RPBE gives a 2D sheet of ordered W$_{0.5}$Mo$_{0.5}$Te$_{2}$ a mean electron mass of 0.41 m_e.
PBE predicts that Na2PtH4 (space group I4/mmm) (+3% biaxial strain in the (100) plane) has a mean electron mass of 0.52 m_e.
r2SCAN+D3(BJ) gives Mo4SSe7 (space group Pm) (+3% biaxial strain in the (001) plane, other dimensions held) a mean electron mass of 0.63 m_e.
PW91 predicts that alpha-Si3N4 (space group P31c) (-1.5% uniaxial strain along [0001], other dimensions held) has a mean electron mass of 0.66 m_e. In the lab, Si3N4 (amorphous) shows an electron mass of 0.5 m_e (film, approximate value).
r2SCAN predicts that a 2D sheet of CdI$_{2}$ (-1% in-plane biaxial strain) has a mean electron mass of 0.47 m_e.
LDA predicts that Cd2HgF6 (space group Immm) has a mean electron mass of 0.34 m_e.
r2SCAN+D3(BJ)-ATM gives ordered In$_{0.25}$Al$_{0.75}$N (space group P3m1) (under an applied pressure of 8 GPa) a mean electron mass of 0.33 m_e.
AM05 gives Ga$_{2}$AlAs$_{3}$ (space group Imm2) a mean electron mass of 0.06 m_e.
r2SCAN+D3(BJ) predicts that MgSnO$_{2}$ (space group Imma) (uniaxial [010] strain of -1.2%) (remark: doubtful) has a mean electron mass of 0.85 m_e.
WC predicts that Ba$_{3}$Ti$_{2}$ZrO$_{9}$ (space group Cmmm) has a mean electron mass of 0.58 m_e.
PBEsol gives TiO$_{2}$ (space group P4$_{2}$/nmc) a mean electron mass of 0.70 m_e. In the lab, TiO2 (anatase, I41/amd) shows an electron mass of 1 m_e (smallest effective mass, slightly oxygen-deficient).
PBEsol+D3(BJ) gives PbSi$_{2}$C$_{3}$ (space group Imm2) (uniaxial [010] strain of +0.8%) a mean electron mass of 0.28 m_e.
LDA gives ordered ZnSe$_{0.75}$Te$_{0.25}$ (space group P3m1) a mean electron mass of 0.08 m_e.
PBEsol gives Mg2MnSe3 (space group C2/m) (+1% biaxial strain in the (100) plane) (remark: doubtful) a mean electron mass of 0.32 m_e.
PBEsol predicts that RbScTi$_{2}$O$_{6}$ (space group I-42m) has a mean electron mass of 1.28 m_e.
PW91 predicts that SiO$_{2}$ (space group Pna2$_{1}$) (uniaxial [001] strain of +1.5%) has a mean electron mass of 0.76 m_e. Experiment gives SiO2 (amorphous) an electron mass of 0.5 m_e (film, tunnelling effective mass, thermally grown thin oxide, Fowler-Nordheim tunnelling).
r2SCAN gives Mg$_{2}$ZrTiO$_{6}$ (space group I4/m) a mean electron mass of 0.95 m_e.
r2SCAN+rVV10 predicts that B$_{2}$NP (space group P-6m2) (under an applied pressure of 1.5 GPa) has a mean electron mass of 0.12 m_e.
AM05 gives GeSc$_{2}$SeTe$_{3}$ (space group Imm2) (remark: doubtful: the gap is so narrow that the bands may be inverted) a mean electron mass of 0.45 m_e.
r2SCAN gives ZnInGaTe$_{4}$ (space group C2) (ε$_{biax}$ = -1.5% in the (001) plane) (remark: doubtful) a mean electron mass of 0.24 m_e.
LDA predicts that Ca2H3PO6 (space group P-62m) (+2.4% uniaxial strain along [0001]) has a mean electron mass of 0.48 m_e.
PBE predicts that Sc2GaIn3N6 (space group Cm) (-1% biaxial strain in the (100) plane) has a mean electron mass of 0.19 m_e.
LDA predicts that TiSiC$_{2}$ (space group P3m1) (under an applied pressure of 3 GPa) has a mean electron mass of 0.89 m_e.
r2SCAN+D3(BJ) gives a 2D sheet of ordered InSe$_{0.5}$S$_{0.5}$ a mean electron mass of 0.23 m_e.
PBEsol predicts that MgCd3S2Se2 (space group Amm2) (+2.4% biaxial strain in the (010) plane, other dimensions held) has a mean electron mass of 0.11 m_e.
TPSS gives Mg$_{3}$Cd$_{4}$HgSe$_{8}$ (space group Pm) a mean electron mass of 0.12 m_e.
r2SCAN gives BaPbO$_{3}$ (space group Imma) (under uniaxial strain of +1% in the [100] direction, other dimensions fixed) a mean electron mass of 0.57 m_e.
PBEsol predicts that AlBNP (space group P3m1) (ε$_{biax}$ = -1% in the (0001) plane) has a mean electron mass of 0.41 m_e.
PBEsol predicts that Ga2PAs (space group Pmn21) (+1% biaxial strain in the (001) plane) has a mean electron mass of 0.06 m_e.
PBE gives BaHf2O6Sr (space group P4/mmm, tetragonal) (ε_biax = +2% in the (001) plane) a mean electron mass of 0.50 m_e.
RPBE predicts that Li$_{6}$SbBi (space group R-3m) has a mean electron mass of 0.34 m_e.
PBE+D3(BJ) gives W$_{2}$Mo$_{2}$S$_{5}$Se$_{3}$ (space group Pm) (uniaxial [100] strain of +2.4%) (remark: doubtful) a mean electron mass of 0.62 m_e.